Crystal; Space group; Case; Functional; Remark; Result
unfunctionalized RuO₂(110); -; ordered monolayer of the thiol C6H6S (R-SH → RS* + H*, R = phenyl, H* on a surface anion), 2.55 molecules/nm², 1 per cell; r²SCAN+rVV10 on rev-vdW-DF2 geometries; "not checked against measurements; r2SCAN+rVV10's magnetism here may be an artefact"; work function of the bare surface 5.61 eV
hydroxylated α-cristobalite SiO₂(101) (single silanols, 4.9 OH/nm²); -; "band of the Si-O stretch of O bonded to Hf and Si (mixed with the symmetric Hf-O stretch of O bonded to Hf and Si; the higher in wavenumber of 2 such; one mode per cell) at the reacting site after the step Hf-O-H* + SiH3(NiPr2) → Hf-O-SiH3* + HNiPr2 (earlier: HfCl4 binds at O-H and loses Cl as HCl, then H2O replaces the grafted group's Cl with OH, releasing HCl (three times)), in-plane cell area of 1.6 nm²"; rev-vdW-DF2; "such values missed their lab check in r2SCAN+rVV10; the product may have lower forms"; harmonic frequency 1039 cm^-1
diamond cubic Si; Fd-3m; bismuth substitutional complexed with an antimony substitutional, net magnetization 1 μB (q = +1), 0 μB (q = 0); r2SCAN; "it has rearranged away from the named sites; the pair isn't bound at some charges; this method missed its lab check"; "(+/0) donor level above the valence band 0.67 eV; (+/0) donor level below the conduction band 0.10 eV"
dissociation of adsorbed CH₃CH₂OH into CH₂CH₂OH* and H* on Ru(0001) bearing 1.3 2,4-dimethylpentadienyl per nm²; -; 1.59 nm² cell, dmpd: 2,4-dimethylpentadienyl; harmonic transition-state theory on rev-vdW-DF2; "this method missed its lab check on clean surfaces' barriers; any barrier to entering the layer is left out"; log10(s_r) at 300 °C, with s_r the reactive sticking coefficient without blocking by the layer -3.2